First-principles data

[r²SCAN] tetragonal AuAlGeSe4 [No. 82]: stiffness matrix element C33 = 61.50 GPa, stiffness matrix element C44 = 25.76 GPa, Poisson's ratio (Voigt–Reuss–Hill average) = 0.283, longitudinal wave velocity of the polycrystalline aggregate = 3.422 km s⁻¹, polycrystalline transverse sound velocity = 1.881 km s⁻¹, θ_D from the mean sound velocity = 213.6 K
[GGA-PBEsol] tetragonal Fe6InSb [No. 123], +3.6% biaxial (001) strain at constant perpendicular cell length: average nearest-neighbor distance ⟨d_NN⟩ = 2.694 angstrom, shortest Fe–neighbor distance in the first coordination shell = 2.692 angstrom, first-shell Fe bond distance (max.) = 2.740 angstrom
[GGA-PBEsol] hexagonal Y3Ni2MnAl3 [No. 189], (0001) in-plane biaxial strain of -0.75%: out-of-plane strain ε_⊥ for the (0001) orientation = 0.909 %
[HSE] trigonal SnZrS3Te [No. 156]: DOS within ~0.2 eV of E_F = 0.156 states/eV per atom